First-principles data

r2SCAN run on InGaZnO4 with an amorphous structure, Zn atom (bonded to 4 O; 3.80 Å from the defect) at interstitial H (charge -1; as a hydroxyl; nearest metals In at 2.5 Å, In at 2.5 Å, In at 2.6 Å, Zn at 2.9 Å and Ga at 3.1 Å) (remark: such values missed their lab check; a learned potential made the glass; metals trap two of the electrons, and in HSE06 such forms are almost never as stable as charge +1; includes a lasting rearrangement of the glass; the sign means little, as η is near 1) finished: nuclear quadrupole coupling constant C_Q of ⁶⁷Zn = -26.1 MHz, asymmetry parameter of the nuclear quadrupole interaction = 0.93